First-principles data

At the rSCAN level, β-LiAl shows a volume of 16.0 Å³ per atom.

At the vdW-DF-cx level, Ta2V3C5 in P-6m2 shows a computed band gap of 0.00 eV.

According to PBEsol+D3, alpha-SnO in P4/nmm has a density of states within about 0.2 eV of the Fermi level of 0.077 states/eV per atom.

According to HSE06, YCrO3 in R-3c has a computed band gap of 4.51 eV.

According to PBEsol, SnSi5C6 in P31m has a formation energy of -0.03 eV per atom.

According to PET-OMat-S+D3(BJ) (machine-learned potential), zincblende CdO has a bulk modulus of 97 GPa. When CdO (Fm-3m) is measured, the bulk modulus is 140 GPa.

At the PBEsol level, 2H-SiC (under biaxial strain of +1.5% in the (0001) plane, other dimensions fixed) shows a mean distance to the nearest neighbour of 1.905 Å, a shortest distance from C to its first shell of neighbours of 1.905 Å and a longest distance from C to its first shell of neighbours of 1.906 Å.

At the PBEsol level, Pd4Au3Ag2Sn3 in P-3m1 (under biaxial strain of +2.4% in the (11-20) plane, other dimensions fixed) shows a computed band gap of 0.00 eV.

According to PBE, SeMoO6 in P4/mmm has a computed band gap of 0.00 eV.

At the PBEsol level, monoclinic LiYO2 in P21/c (uniaxial strain ε = -3.6% along [010]) shows a longest distance from Y to its first shell of neighbours of 2.333 Å and a mean transverse strain of 1.396 %.

According to SevenNet-0 (machine-learned potential), L10 FePt in P4/mmm has a lowest optical phonon at the zone centre (negative if imaginary) of 98.21 cm⁻¹.

At the SevenNet-l3i5 (machine-learned potential) level, ordered HgSe0.5S0.5 in P-4m2 ((100) plane strained biaxially by -3.6%) shows a lowest optical phonon at the zone centre (negative if imaginary) of 14.10 cm⁻¹.